Calculations on In4As3Sb [Pc] with r²SCAN (remark: doubtful: it includes the strain energy of another functional's geometry) yield a relative energy vs. I-42m ordering of 1.230 meV per atom.